Simulation summary

- Hf4Nb2Al3C3 in C2/c, neutral Al interstitial, 24-atom cell, from the pure elements: OFR2 (remark: doubtful: it includes the strain energy of another functional's geometry) E_f 0.9 eV